First-principles data

With RPBE on rescaled r2SCAN geometries, we obtain for cleavage fracture on a (101̄0) plane decorated with Si_Ta substitutional defects in NTa (#187) (WC-type, Si at 2.95 atoms/nm² (1 per 4 primitive cells of the plane), neutral cell, cleavage between planes 1.70 Å apart, N outermost on one fracture face and Ta on the other) (remark: not checked against measurements; may be of another magnetic state) a change in unrelaxed cleavage energy per Si atom with respect to the pristine crystal of -3.06 eV, a σ_max of the rigid traction–separation curve (estimated at the r²SCAN peak position) of 39.1 GPa and an estimated change in peak cohesive stress (σ_max − σ_max,pure)/σ_max,pure at the r2SCAN peak-traction opening of -29.4 %.